ωB97M-V//ωB97X-D3(BJ) run on the gas-phase ion-pair formation e⁻ + AlMe(nBu) → Al(nBu)⁺ + CH3⁻ + e⁻ (remark: not checked against measurements) finished: thermochemical threshold energy at 0 K = 8.93 eV
B2GP-PLYP-D3(BJ)//ωB97X-D3(BJ) run on reaction Si(SiH3)Cl(g) + e⁻ → Si(SiH3)⁺(g) + Cl(g) + 2e⁻ (remark: not checked against measurements) finished: thermochemical threshold energy at 0 K = 11.86 eV
ωB97M-V//ωB97X-D3(BJ) run on reaction SiF2ClBr(g) + e⁻ → SiFClBr⁺(g) + F(g) + 2e⁻ (remark: not checked against measurements) finished: thermochemical threshold energy at 0 K = 14.64 eV
B2GP-PLYP-D3(BJ)//ωB97X-D3(BJ) run on gas-phase dissociative electron attachment e⁻ + InCpMe → InCp + CH3⁻ (remark: not checked against measurements) finished: thermochemical threshold energy at 0 K = 0.13 eV
ωB97M-V//ωB97X-D3(BJ) run on gas-phase dissociative ionization e⁻ + Ta(NtBu)H → TaH⁺ + NtBu + 2 e⁻ (remark: not checked against measurements; a ground state's spin is unsure; spin-contaminated; lacks the spin-orbit correction) finished: thermochemical threshold energy at 0 K = 13.14 eV
r2SCAN-D4//ωB97X-D3(BJ) run on gas-phase dissociative electron attachment e⁻ + Se(NH2)(NEtMe) → Se(NH2)⁻ + NEtMe (remark: not checked against measurements) finished: thermochemical threshold energy at 0 K = 0.43 eV
B2GP-PLYP-D3(BJ)//ωB97X-D3(BJ) run on the gas-phase dissociative ionization e⁻ + SiCl3(OCH2CF3) → SiCl2(OCH2CF3) + Cl⁺ + 2 e⁻ (remark: not checked against measurements) finished: thermochemical threshold energy at 0 K = 17.60 eV
ωB97M-V//ωB97X-D3(BJ) run on gas-phase dissociative ionization e⁻ + Rh(thd)(CO)2 → Rh(CO)2⁺ + thd + 2 e⁻, thd: 2,2,6,6-tetramethyl-3,5-heptanedionato (remark: not checked against measurements; a ground state's spin is unsure) finished: thermochemical threshold energy at 0 K = 11.87 eV
PBE0-D3(BJ)//ωB97X-D3(BJ) run on gas-phase dissociative electron attachment e⁻ + C3H8 → iPr + H⁻, parent molecule: propane (remark: not checked against measurements) finished: thermochemical threshold energy at 0 K = 3.38 eV
PBE0-D3(BJ)//ωB97X-D3(BJ) run on the gas-phase dissociative ionization e⁻ + c-C4F7 → c-C4F6⁺ + F + 2 e⁻, parent molecule: heptafluorocyclobutyl radical (remark: not checked against measurements) finished: thermochemical threshold energy at 0 K = 13.20 eV
ωB97M-V//ωB97X-D3(BJ) run on gas-phase ion-pair formation e⁻ + BMe2(StBu) → BMe2⁺ + StBu⁻ + e⁻ (remark: not checked against measurements) finished: thermochemical threshold energy at 0 K = 8.37 eV
CCSD(T)//ωB97X-D3(BJ) run on gas-phase electron-impact dissociative ionization Ga(SiH3) + e⁻ → SiH3⁺ + Ga + 2e⁻ (remark: not checked against measurements) finished: thermochemical threshold energy at 0 K = 10.34 eV